DFT results

PBEsol predicts that monoclinic In2BNAs2 (Cm, #8) (remark: without LO-TO splitting) has a top zone-centre optical mode of 962 1/cm. HSE06 gives monoclinic IrRu2V3 (C2/m, #12) (remark: without LO-TO splitting) a top zone-centre optical mode of 287 1/cm. PBEsol gives cubic GaZr6Sb (Pm-3, #200) (remark: without LO-TO splitting) a top zone-centre optical mode of 238 1/cm. PBEsol predicts that tetragonal LaCaSe2 (P4/mmm, #123) (remark: without LO-TO splitting) has a top zone-centre optical mode of 195 1/cm. vdW-DF2 predicts that cubic BaPO3 (Fm-3m, #225) (remark: without LO-TO splitting) has a top zone-centre optical mode of 521 1/cm. r2SCAN+D3(BJ) predicts that Cs2NaAlCl6 (Fm-3m) (remark: without LO-TO splitting) has a top zone-centre optical mode of 333 1/cm. rVV10 predicts that trigonal VMgCaI6 (P312, #149) (+2% equibiaxial strain in (0001), other strain components zero) (remark: without LO-TO splitting) has a top zone-centre optical mode of 207 1/cm. PBEsol predicts that orthorhombic AgYBaSSe2 (Cmcm, #63) (remark: without LO-TO splitting) has a top zone-centre optical mode of 258 1/cm. PET-OMAD-S (machine-learned potential) gives CrB-type YGe (Cmcm, #63) (-1.6% isotropic strain within the (001) plane) (remark: without LO-TO splitting) a top zone-centre optical mode of 213 1/cm. HSE06 predicts that tetragonal RhEuSi (P4/nmm, #129) (remark: doubtful: it relaxed to a cell whose proportions differ from the given one's by over 8%; without LO-TO splitting) has a top zone-centre optical mode of 362 1/cm. PBEsol gives rhombohedral Pd2Ti2GeSi (R3m, #160) (remark: without LO-TO splitting) a top zone-centre optical mode of 311 1/cm. PET-MAD-S 1.6 (machine-learned potential) predicts that tetragonal InCu2Mg3 (P4/mmm, #123) (+0.75% isotropic strain within the (001) plane) (remark: without LO-TO splitting) has a top zone-centre optical mode of 284 1/cm. vdW-DF2 predicts that CSe (Pnma) (at 1.5 GPa) (remark: without LO-TO splitting) has a top zone-centre optical mode of 985 1/cm. PBEsol predicts that YCu3P2 (P-3m1) (remark: without LO-TO splitting) has a top zone-centre optical mode of 307 1/cm. EAM (force field) gives W5Mo4 (I4/mmm) (at 10 GPa) (remark: without LO-TO splitting) a top zone-centre optical mode of 266 1/cm. PBEsol predicts that chalcopyrite CuBSe2 (remark: without LO-TO splitting) has a top zone-centre optical mode of 584 1/cm.